DFT results

cubic Mn3LiTe4 (space group P-43m, No. 215)
functional: r2SCAN
volume per atom: 31.0 Å^3/atom

trigonal Al3Ca3SrSi5 (space group P3m1, No. 156)
functional: r2SCAN
volume per atom: 22.5 Å^3/atom